Simulation summary

Task: estimate the B2GP-PLYP-D3(BJ)//ωB97X-D3(BJ) result for the gas-phase dissociative ionization e⁻ + TiCl2(OtBu) → TiCl(OtBu) + Cl⁺ + 2 e⁻ (remark: not checked against measurements).
Answer: thermodynamic threshold energy at 0 K 17.66 eV

Q: What does ωB97M-V//ωB97X-D3(BJ) give for the gas-phase dissociative electron attachment e⁻ + AlMe3(AsH3) → AlMe3⁻ + AsH3 (remark: not checked against measurements)?
A: The thermodynamic threshold energy at 0 K is 0.49 eV.

Task: estimate the r2SCAN+rVV10 result for Pd_N in free-standing monolayer h-BN (remark: not checked against measurements).
Answer: formation energy when neutral (from fcc Pd and N2 gas) 7.31 eV

Task: estimate the PBEsol ΔSCF on r2SCAN+rVV10 geometries result for a C atom (bonded to 2 H and 2 C; 2.5 Å above the adsorbate-free surface's top heavy atom) of intact adsorbed Ru(EtCp)2 on Ir(111) with one fcc-bound O atom per four top-layer Ir atoms (2×2 periodicity) (adsorption density 0.98 nm⁻²) (remark: not checked against measurements; partly dissociated, with a bond stretched by over 18%; the hole is probably overscreened in this small cell).
Answer: core-level C 1s binding-energy shift (relative to C bonded to 2 H and 2 C in gaseous Ru(EtCp)2, after adding the adsorbate-free surface's work function) -0.01 eV

Q: What does r2SCAN with semicore states give for an O atom (bonded to 1 In and 2 Ga at 1.81 to 2.09 Å) in In-Ga-Zn oxide (amorphous, 2:3:1 metal atomic ratio) (sample 2, generated by quenching, no defect introduced) (remark: such values missed their lab check; a learned potential made the glass)?
A: The ¹⁷O quadrupolar coupling constant C_Q is 6.45 MHz.

Q: What does ωB97M-V/SMD//B3LYP-D4 give for the aqueous cleavage of the Si-N bond of Si(SiH3)(NH2)2-NHSiH3 (a cluster model of silicon-rich nitride) by water (3 further explicit waters, in pure water, associative path) (remark: this method missed its lab check)?
A: The ΔG$_{RC}$ relative to isolated reactants (T = 25 °C) is 16.3 kJ mol⁻¹, the G(TS1) − G(separated reactants) for Si–O formation at 25 °C is 73.4 kJ mol⁻¹, the free-energy difference at 25 °C (first intermediate, an adduct, minus separated reactants) is -8.8 kJ mol⁻¹, the Gibbs free energy of the second transition state (H transfer) relative to the separated reactants at 25 °C is 36.9 kJ mol⁻¹, the Gibbs energy ΔG of the 2nd intermediate (addition complex) relative to the infinitely separated reactants at 25 °C is 32.4 kJ mol⁻¹ and the free energy of adduct intermediate IM3 with respect to the isolated reactants at 25 °C is 13.5 kJ mol⁻¹.

Task: estimate the r2SCAN + Boltzmann transport (3- and 4-phonon and isotope scattering) result for wurtzite BeO [P63mc] (300 K, relaxation-time approximation).
Answer: phonon mean free path Λ corresponding to a normalized cumulative thermal conductivity of 10% 54 nm, phonon mean free path Λ corresponding to a normalized cumulative thermal conductivity of 50% 88 nm and phonon mean free path Λ corresponding to a normalized cumulative thermal conductivity of 90% 950 nm

Q: What does r2SCAN+rVV10 give for Y/Si co-doped ZrO$_{2}$ (6.25/3.12 cat.%, antipolar o-phase, Pbca) with 1.56% of its O sites vacant for charge balance (σ = 0, single SQS configuration, Zr$_{29}$Y$_{2}$SiO$_{63}$)?
A: The average Bader charge per Y atom is 2.25 e, the average Bader charge per Zr atom is 2.69 e, the average Bader charge per Si atom is 3.30 e and the average Bader charge per O atom is -1.36 e.

Task: estimate the LAK + Landauer transport result for the (203) symmetric tilt boundary with tilt axis [010] in C11b MoSi$_{2}$ (remark: the same calculation in r2SCAN missed its lab check on pure metals' clean boundaries; sensitive to the cell, as the crystal has few channels).
Answer: RA product 17.5 fΩ m², mean reflection coefficient for electrons 67.3 % and specific Landauer conductance (per unit area) 0.03843 ×10¹⁵ S/m²

Q: What does HSE06 give for the V$_{Ga}$-V$_{O}$ complex in InGaZnO$_{4}$ [P2/m] (Ga/Zn order: rows, net charge: 0, spin: 1/2, site: O, neighbors: 2 Ga + 2 Zn (avg. 1.99 Å), symmetry: ~C1)?
A: The total gallium spin population is -0.01 electrons, the total indium spin population is 0.00 electrons, the total oxygen spin population is 0.99 electrons and the total zinc spin population is 0.02 electrons.

Task: estimate the HSE06+D3(BJ) result for an O vacancy with added 2 H near the interface of amorphous HfO2 on monolayer WSe2 (2.0 Å deep in a-HfO$_{2}$, measured from interface 1) (remark: one site in one model; one charge is only metastable; this method missed its lab check).
Answer: CTL (+2/+1) referenced to the VBM of single-layer WSe$_{2}$ 2.41 eV and CTL (+1/0) referenced to the VBM of single-layer WSe$_{2}$ -0.17 eV

Q: What does r2SCAN+rVV10 give for SiH$_{3}$Cl adsorbed on the hydroxylated monoclinic ZrO$_{2}$ ($\bar{1}$11) surface (4.5 bridging OH/nm²) (molecular adsorption, coverage 0.75 nm⁻²) (remark: a bond of the surface opens)?
A: The E$_{def}$,surf is 1.29 eV, the energy cost of distorting the adsorbate from its free geometry to its adsorbed geometry is 2.49 eV, the interaction energy between the distorted adsorbate and distorted surface is -5.39 eV, the E$_{c}$^nl contribution to E$_{ads}$ is -0.35 eV, the ΔE$_{ZPE}$ on adsorption is 0.08 eV and the highest harmonic wavenumber of the adsorbate is 2123 cm^-1.

Task: estimate the PBEsol on r2SCAN geometries result for an extra K atom in amorphous Ga2O3 (charge +1, mean over cells) (remark: not checked against measurements; a learned potential made the glass; a lower path may be missing).
Answer: overall barrier to travel 10 Å from the most stable position 3.11 eV

Q: What does RPBE//rev-vdW-DF2 give for the (2 1 0) facet of HfSi [Pnma] (outer planes as cut: Hf2/Si2/Si2/Hf2 at depths of 0.0/0.2/1.9/2.0 Å, axes: 6.9 × 3.8 × 5.2 Å) (remark: not checked against measurements)?
A: The specific surface energy is 2.29 J/m2.

Q: What does HSE06 on r2SCAN+rVV10 geometries give for polar o-HfO$_{2}$ with 9.38% of the cations replaced by Si (σ = 0, single SQS configuration, Hf$_{29}$Si$_{3}$O$_{64}$) (remark: not checked against measurements; the polar phase is strongly distorted)?
A: The calculated electronic band gap (counting any defect levels) is 6.17 eV.

Q: What does r2SCAN ΔSCF on r2SCAN+rVV10 geometries give for a Hf atom (in Cl3Hf; bonded to 3 Cl, and to Si of the surface) of the adsorbed product of the step Si-H* + HfCl4 → Si-HfCl3* + HCl on Si0.5Ge0.5(100)-(2×1), with one H on each dimer atom (coverage 0.82 per nm²) (remark: not checked against measurements; one random arrangement of the alloy; the product may have lower forms; less sure, as electrons probably drifted into a level that the hole pulls down; less sure for a transition metal in a compound)?
A: The Hf 4f7/2 CLS relative to Hf coordinated to 4 Cl in an isolated HfCl$_{4}$ molecule is -2.79 eV and the screening term in ΔE$_{B}$(Hf 4f7/2) relative to Hf bound to 4 Cl in HfCl$_{4}$(g) is -2.28 eV.